[r²SCAN+D3(BJ)] MgAl2GeO6 [P-3m1], -1.6% isotropic strain within the (0001) plane: atomic volume = 10 Å³ per atom
[r²SCAN+rVV10] MoPt3Se8 [C2/m]: density of states within about 0.4 eV of the Fermi energy = 0.345 states/eV per atom
[EAM (force field)] Pt4NiCu5 [P4/mmm] (remark: doubtful: it relaxed to a cell whose proportions differ from the given one's by over 8%): atomic volume = 12 Å³ per atom
[MACE-MPA-0 (machine-learned potential)] VMnIr2 [P4/mmm] (remark: without LO-TO splitting): highest optical phonon frequency at Γ = 219 cm-1
[DFT-r2SCAN] CdSnSTe [R3m]: density of states within about 0.2 eV of the Fermi energy = 0.056 states/eV per atom
[PET-OMat-S (machine-learned potential)] PbHg4Se5 [I-4m2] (remark: without LO-TO splitting): highest optical phonon frequency at Γ = 153 cm-1
[DFT-PBEsol] ScRh4In3 [R-3m]: atomic volume = 16 Å³ per atom
[DFT-r2SCAN] Sr4AgCu3 [Pmm2]: density = 4.621 g/cm³, average nearest-neighbor distance = 2.895 Å, unit-cell edge length a = 4.454 Å, b = 4.505 Å, c = 11.62 Å, mean distance d_avg of the 2 nearest atoms from the Ag site = 2.676 Å
[PET-OMat-S (machine-learned potential)] CrTa4NbB6 [P2/m]: GH = 151.3 GPa, modulus of elasticity (Hill average) = 376.7 GPa, Poisson's ratio (Voigt–Reuss–Hill average) = 0.245, longitudinal sound speed in the polycrystalline material = 6.362 km/s, polycrystalline transverse sound velocity = 3.697 km/s, ΘD (elastic) = 538.4 K
[EAM (force field)] NiAl5 [P-3m1] (remark: without LO-TO splitting): highest optical phonon frequency at Γ = 300 cm-1
[vdW-DF-C09] TaMoReSe6 [Cm]: calculated min. direct gap = 0.970 eV
[DFT-r2SCAN] HfIr5Al4 [P4/mmm], +2.25% uniaxial deformation along [001], cell otherwise fixed: density of states within about 0.2 eV of the Fermi energy = 0.179 states/eV per atom, strain energy per atom = 8.584 meV atom⁻¹, uniaxial tensile stress (negative in compression) = 8.431 GPa